Computed values

NbWS3Se (P3m1), keeping the WVS3Se lattice / GGA-PBE / calculated band gap Eg: 0.00 eV
B2AsSb (P3m1) / PET-OMAD-S (machine-learned potential) / lowest zone-center optical phonon frequency (negative if imaginary): 86.67 1/cm
HfSSe (C2/m), +1.2% shear, axes [010] and [100] / PET-OMat-S+D3(BJ) (machine-learned potential) / lowest zone-center optical phonon frequency (negative if imaginary): 54.99 1/cm
Sb2Se3, sheet / GGA-PBEsol / ionization energy: 5.17 eV
ZrTe2 (P-3m1), P = 4 GPa / LDA / calculated band gap Eg: 0.00 eV
Ba2CuTeO6 (I4/mmm) / GGA-PBEsol / heat of formation: -1.85 eV/atom
Na3AsS4 (P-421c), -1.2% biaxial strain in the (100) plane / MACE-MPA-0 (machine-learned potential) / strain energy Es: 0.961 meV atom⁻¹ / mean in-plane stress σ∥ (positive = tensile): -0.575 GPa
wurtzite GaAs (P63mc) / PBE+D4 / single-crystal elastic constant C33: 156.0 GPa / single-crystal elastic constant C44: 33.74 GPa / Poisson's ratio νH in the Hill approximation: 0.248 / empirically estimated Vickers hardness: 6.370 GPa / longitudinal wave speed cL in a polycrystal: 4.880 km/s / polycrystalline transverse sound velocity: 2.825 km/s; vs measured: GaAs (F-43m): Knoop hardness = 750 kgf/mm², or 7.35 GPa (50 g load), longitudinal speed of sound = 5.15 km/s (acoustic velocity for backward Brillouin scattering), transverse speed of sound = 3.35 km/s (300 K); GaAs (sphalerite, F-43m): Poisson's ratio = 0.29
Hf2TaNbC4 (Imma), Imma order with 62% unlike pairs / PET-MAD-S 1.6 (machine-learned potential) / bulk modulus B: 250 GPa
Zn7S2Se5 (R3m), +2.25% uniaxial strain parallel to [0001] / LDA / strain energy Es: 3.733 meV atom⁻¹ / σ (uniaxial, tension positive): 2.552 GPa
TaNb3Sb4 (Cm) / r²SCAN (remark: doubtful: it includes the strain energy of another functional's geometry) / ΔE relative to the Pmm2 configuration: -0.052 meV atom⁻¹
AlSc2N3 (P4/mmm) / PET-MAD-S 1.6 (machine-learned potential) / heat of formation: -1.85 eV/atom
Sn3Ge3N8 (R3) / GGA-PBE (remark: doubtful) / hole conductivity effective mass (directional harmonic mean): 1.729 m0
InGa2YN4 (I-4m2) / GGA-PBEsol / lowest zone-center optical phonon frequency (negative if imaginary): -247.3 1/cm
Sn2Cu5Ag (Pm), +0.8% uniaxial strain parallel to [001] / SevenNet-0 (machine-learned potential) / strain energy Es: 0.155 meV atom⁻¹ / σ (uniaxial, tension positive): 0.400 GPa
MoNb (I41/amd) / MACE-MPA-0 (machine-learned potential) / bulk modulus B: 249 GPa
SnRbCsBr6 (F-43m) / GGA-PBE / Poisson's ratio νH in the Hill approximation: 0.280 / longitudinal wave speed cL in a polycrystal: 1.887 km/s / polycrystalline transverse sound velocity: 1.043 km/s / Debye temperature derived from elastic moduli: 102.7 K
InAu (Pm-3m) / GGA-PBEsol / density of states within about 0.2 eV of the Fermi energy: 0.441 states/eV per atom / total-energy difference E − E_Cm: -15.46 meV atom⁻¹
LiGa3 (Pm-3m), (111) plane strained biaxially by -0.8% / GGA-PBE / lowest zone-center optical phonon frequency (negative if imaginary): 90.42 1/cm
Sn2SSe (Cm) / GGA-PBE (remark: doubtful: it includes the strain energy of another functional's geometry) / ΔE relative to the Pmn21 configuration: 0.156 meV atom⁻¹
MoWS4 (Cm), (100) plane strained biaxially by -1.2% / PET-OMAD-S+D3(BJ) (machine-learned potential) / volume per atom: 16.0 Å³/atom
Ni3Fe3Mn2 (Pmm2) / GGA-PBEsol (remark: doubtful) / density of states within about 0.2 eV of the Fermi energy: 1.062 states/eV per atom / spin polarisation of the electronic states near the Fermi level: 12.40 % / largest local spin magnetic moment μ_spin: 2.328 μ_B
Ge7SnS4Se4 (Cmmm) / GGA-PBEsol / crystal density: 5.320 g cm⁻³ / mean nearest-neighbour (NN) spacing: 2.707 Å / lattice constant a: 7.808 Å / lattice constant b: 15.57 Å / length of lattice vector c: 5.499 Å / avg. NN distance at the Ge site (6 neighbors): 2.746 Å
MgGeV2O8 (Amm2) / LDA (remark: doubtful) / hole conductivity effective mass (directional harmonic mean): 1.404 m0